Computed values

Tetrakis(dimethylamido)hafnium adsorbed on a full inhibitor layer of butanethiol (bound by BuSH → C4H9S* + H*; 0.7 per nm²) on SiO2 (amorphous, dried, strained exposed Si, 1.4 free OH/nm²) (1.45 nm² surface unit cell) was studied in transition-state theory on HSE06-D3(BJ)//r2SCAN+rVV10 (remark: not checked against measurements; one patch of a glass that a learned potential made; the slab has a lower form; with estimated vibrations), where its Arrhenius E_des for intact molecular desorption at 250 °C equals 2.02 eV, its lg(k_des/s⁻¹), molecular desorption, T = 150 °C equals 0.4, its lg(k_des/s⁻¹), molecular desorption, T = 250 °C equals 5.0 and its lg(k_des/s⁻¹), molecular desorption, T = 350 °C equals 8.1.
Within transition-state theory on optB88-vdW//r2SCAN+rVV10, tetrakis(dimethylamido)hafnium adsorbed on a full inhibitor layer of pyridine (bound by pyridine → C5H4N* + ½ H2; 4.7 per nm²), less one molecule per cell, on bare W(110) (1.48 nm² cell) (remark: not checked against measurements; with estimated vibrations) is found to have an Arrhenius E_des for intact molecular desorption at 250 °C of 0.92 eV, a lg(k_des/s⁻¹), molecular desorption, T = 150 °C of 8.1, a lg(k_des/s⁻¹), molecular desorption, T = 250 °C of 10.2 and a lg(k_des/s⁻¹), molecular desorption, T = 350 °C of 11.6.
Within transition-state theory on r2SCAN+rVV10, MoOF4 adsorbed on a full inhibitor layer of butanethiol (bound by BuSH → C4H9S* + ½ H2; 5.6 per nm²), less one molecule per cell, on bare TiN(100) (1.78 nm² cell) (remark: not checked against measurements; it binds more strongly between the inhibitors; the adsorbed precursor is ionized, so this holds only at about one per cell; the reference layer relaxed to a lower form; with estimated vibrations) is found to have an Arrhenius E_des for intact molecular desorption at 400 °C of 0.75 eV, a log10(ν_des / s⁻¹) for desorption of the intact molecule at 400 °C of 15.9, a lg(k_des/s⁻¹), molecular desorption, T = 250 °C of 8.7, a lg(k_des/s⁻¹), molecular desorption, T = 400 °C of 10.3 and a lg(k_des/s⁻¹), molecular desorption, T = 550 °C of 11.3.
Within transition-state theory on r2SCAN+rVV10, RuO4 adsorbed on a full inhibitor layer of acetic acid (bound by AcOH → C2H3O2* + ½ H2; 7.6 per nm²), less one molecule per cell, on clean Ru(0001) (1.57 nm² surface unit cell) (remark: not checked against measurements; with estimated vibrations) is found to have an Arrhenius E_des for intact molecular desorption at 250 °C of 4.31 eV, a log10(ν_des / s⁻¹) for desorption of the intact molecule at 250 °C of 17.7, a lg(k_des/s⁻¹), molecular desorption, T = 150 °C of -33.6, a lg(k_des/s⁻¹), molecular desorption, T = 250 °C of -23.8 and a lg(k_des/s⁻¹), molecular desorption, T = 350 °C of -17.1.
Within transition-state theory on rev-vdW-DF2//r2SCAN+rVV10, tetrakis(dimethylamido)hafnium adsorbed on a full inhibitor layer of 1,2,4-triazole (bound by triazole + NH2* → C2H2N3* + NH3; 3.4 per nm²), less one molecule per cell, on a-Si3N4 slab terminated by NH2 (4.3 nm⁻²) and NH (4.3 nm⁻²) (1.16 nm² surface unit cell) (remark: not checked against measurements; one patch of a glass that a learned potential made; the slab has a lower form; with estimated vibrations) is found to have an Arrhenius E_des for intact molecular desorption at 250 °C of 0.99 eV, a lg(k_des/s⁻¹), molecular desorption, T = 150 °C of 10.6 and a lg(k_des/s⁻¹), molecular desorption, T = 250 °C of 12.9.
Within transition-state theory on ωB97M-V//r2SCAN+rVV10, Mo(CO)6 adsorbed on a full inhibitor layer of trichloro(propyl)silane (bound by Si(nPr)Cl3 + H* → SiC3H7Cl2* + HCl; 2.7 per nm²) on amorphous Al2O3 film surface with an areal OH density of 7.2/nm² (1.11 nm² surface unit cell) (remark: not checked against measurements; one patch of a glass that a learned potential made; the slab has a lower form; with estimated vibrations) is found to have an Arrhenius E_des for intact molecular desorption at 250 °C of 0.69 eV, a lg(k_des/s⁻¹), molecular desorption, T = 150 °C of 8.2, a lg(k_des/s⁻¹), molecular desorption, T = 250 °C of 9.8 and a lg(k_des/s⁻¹), molecular desorption, T = 350 °C of 10.8.
Within transition-state theory on ωB97M-V//r2SCAN+rVV10, tetrakis(dimethylamido)hafnium adsorbed on a full inhibitor layer of trimethoxy(propyl)silane (bound by Si(nPr)(OMe)3 + H* → SiC5H13O2* + CH4O; 2.5 per nm²), less one molecule per cell, on amorphous HfO2 with 6.7 OH per nm² (1.19 nm² cell) (remark: not checked against measurements; one patch of a glass that a learned potential made; with estimated vibrations) is found to have an Arrhenius E_des for intact molecular desorption at 250 °C of 0.94 eV, a lg(k_des/s⁻¹), molecular desorption, T = 150 °C of 7.9, a lg(k_des/s⁻¹), molecular desorption, T = 250 °C of 10.1 and a lg(k_des/s⁻¹), molecular desorption, T = 350 °C of 11.5.